DFT results

Q: What does r2SCAN+rVV10//rev-vdW-DF2 give for the reaction Ti(N(CH3)2)* + H* → Ti* + HN(CH3)2* on N/Ti-terminated TiN(100) (remark: the same calculation in rev-vdW-DF2 missed its lab check; the saddle is only one stage's, and another may be higher; DFT didn't follow the whole path)?
A: The activation energy relative to the separately adsorbed reactants is 1.59 eV.

Task: estimate the LAK on r2SCAN geometries result for an O atom (bonded to 1 Ga and 3 Zn; 2.48 Å from the defect) at an O vacancy (charge 0; the missing O was bonded to 1 Ga and 3 Zn; nearest metals Zn at 1.5 Å, Zn at 1.6 Å, Zn at 1.9 Å, Ga at 2.6 Å and Zn at 3.1 Å) in a-InGaZnO (In:Ga:Zn = 1:3:6) (remark: such values missed their lab check; a learned potential made the glass; includes a lasting rearrangement of the glass; the sign means little, as η is near 1).
Answer: ¹⁷O quadrupolar coupling constant C_Q 2.13 MHz

Task: estimate the PBEsol result for rock-salt Al0.83Sc0.17N doped with 8.33 at.% Lu (cation basis) (stress-free, one quasi-random Al36Sc8Lu4N48 cell) (remark: not checked against measurements).
Answer: a-axis lattice constant 4.201 Å

Task: estimate the RPBE result for W_3 cluster adsorbed on W(110) (lowest form found, unreacted with the surface) (remark: the same calculation in r2SCAN+rVV10 missed its lab check).
Answer: binding energy per atom relative to isolated adatoms (positive = bound) 0.20 eV, E_detach (one atom to an isolated adatom) 0.39 eV, formation energy per metal atom (reference: bulk metal) 1.03 eV and energy released per atom on forming the adsorbed cluster from free gas-phase atoms (positive if exothermic) 6.63 eV